When the step Hf(CH₃O)* + H* → Hf* + CH₃OH* on Si-terminated HfSi(210) with axes ordered b < c < a is calculated with rev-vdW-DF2 (remark: the saddle is only one stage's, and another may be higher; the barrier may be too low, as DFT didn't follow the whole path; DFT didn't follow the whole path), the r(Hf···O) of the scissile bond in the transition structure is 4.13 Å, the dTS(O-H), forming bond is 0.98 Å, the abs(ν_imag) at the TS, rigid slab is 36 1/cm, the q_ads(TS), net Bader charge is 0.39 e and the ZPE correction to Ea,fwd is 0.09 eV. When the reaction Hf(CH3OH)(MeCp)2N* → Hf(MeCp)2N* + CH3OH* on Hf/N-terminated HfN(100) is calculated with rev-vdW-DF2, the r(Hf···O) of the scissile bond in the transition structure is 3.48 Å, the abs(ν_imag) at the TS, rigid slab is 33 1/cm, the q_ads(TS), net Bader charge is -1.11 e and the ZPE correction to Ea,fwd is -0.02 eV.